Simulation summary

Crystal	Space group	System	Theory	Remark	Surface energy per unit area [J m-2]
monoclinic ZrTiMo2C4 (010)	C2/m	4.6 Å film	r2SCAN	doubtful: it includes the strain energy of another functional's geometry	3.0
rhombohedral Mo6Ni7 (10-11)	R-3m	8.0 Å film	HSE06	doubtful: it includes the strain energy of another functional's geometry	2.8
tetragonal RhPt3 (110)	P4/mmm	5.8 Å film	PBEsol	-	2.3
cubic Rh2NiSn (110)	Fm-3m	8.6 Å film	HSE06	doubtful: it includes the strain energy of another functional's geometry	1.0